DFT results

When Ir3Ni in P4/mmm is calculated with WC, the density of states within about 0.2 eV of the Fermi level is 1.088 states/eV per atom and the mean Fermi velocity is 4.120 10⁵ m/s. When a (110)-oriented tetragonal Fe₃Ti₂Zr surface in P4/mmm (8.4 Å film) is calculated with DFT (r2SCAN) (remark: doubtful), the density of states within about 0.2 eV of the Fermi level is 0.765 states/eV per atom, the spin polarisation near the Fermi level is -31.45 % and the largest spin moment on one atom is 2.489 μB. When orthorhombic Pd₈NbTa₃ in Immm is calculated with DFT (r2SCAN), the density is 13.01 g/cm³, the mean distance to the nearest neighbour is 2.736 Å, the lattice constant a is 4.748 Å, the lattice constant b is 8.418 Å, the lattice constant c is 9.496 Å and the mean distance from Ta to its 10 nearest neighbours is 2.759 Å. We ran r2SCAN+D3(BJ)-ATM on a (100)-oriented CdGeO₃ perovskite surface (10.6 Å film) and found that its electron affinity is 4.54 eV. We ran DFT (PBEsol) on a (001)-oriented tetragonal NiPt₂ surface in I4₁/amd (17.1 Å film) and found that its work function is 5.50 eV. We ran HSE06+D3(BJ) on PtTeSe2S2 in P1 (remark: doubtful) and found that its theoretical band gap is 0.39 eV. When a (001)-oriented cubic RhSrAs surface in P2₁3 (13.0 Å film) is calculated with DFT (PBEsol), the density of states within about 0.2 eV of the Fermi level is 0.505 states/eV per atom. When Be-site Ir (IrBe) in zinc blende BeSe (1 in 27) is calculated with MS0, the net spin moment of the cell is 3.001 μB and the largest spin moment on one atom is 1.558 μB. We ran r2SCAN+D3(BJ) on the (110) surface of TiVO4 in C2221 (4.6 Å film) and found that its ionization potential is 5.99 eV. When tetragonal Al₄AgNi₃ in P4/mmm is calculated with DFT (r2SCAN), the lattice constant a is 2.874 Å, the lattice constant c is 12.42 Å, the density is 6.340 g/cm³, the mean distance to the nearest neighbour is 2.515 Å and the shortest distance between two atoms is 2.464 Å. We ran hybrid DFT (HSE06) on a (010)-oriented monoclinic Ga₂Sr₂Ge surface in C2/m (4.2 Å film) and found that its density of states within about 0.2 eV of the Fermi level is 0.609 states/eV per atom. When Ge-site Al (AlGe) (site 8 of 11) in rhombohedral Ge₁₁Si₅ in R3m (9.09% Al) is calculated with TASK, the theoretical gap between filled and empty levels is 0.000 eV.